Σ31 (651)[-111] symmetric tilt grain boundary in CsCl-type RuAl
functional: r2SCAN
remark: not checked against measurements
interfacial work of separation: 3.62 J/m^2

an isolated pair of neutral Sb and Re atoms, lowest electronic state found, spin-unrestricted
functional: scalar-relativistic MP2
remark: unlike r2SCAN's
net number of unpaired electrons at 0.45 Å: 2
net number of unpaired electrons at 2 Å: 0.00
net number of unpaired electrons at 2.2 Å: 0.00